Calculated properties

ReOs3Ir3 intermetallic in P6_3/m, element: H / r²SCAN / mean binding energy of H in the voids: -0.59 eV / swelling on filling with H: 29.8 %